Computed values

Compound, Symmetry, Case, Functional, Remark, "Binding energy to the step (from its best terrace site to its best step site, positive if it gathers at steps) [eV]", Change in the step energy per length (on moving the Zn from the terrace to the step) [meV/Å], Log10 of the ratio of its best step site's occupancy to its best terrace site's (dilute Boltzmann estimate at 25 °C), Log10 of the ratio of its best step site's occupancy to its best terrace site's (dilute Boltzmann estimate at 200 °C), Log10 of the ratio of its best step site's occupancy to its best terrace site's (dilute Boltzmann estimate at 400 °C)
Cu, Fm-3m, "solute Zn on the (100) surface, unreconstructed, with the step along [011], on the vicinal (9 -1 1) surface with terraces 11.4 Å wide, one Zn per 7.6 Å of step", RPBE on rescaled PBEsol geometries, the same calculation in r2SCAN+rVV10 missed its lab check; the binding is too near zero to tell its sign, 0.01, -1, 0.2, 0.1, 0.1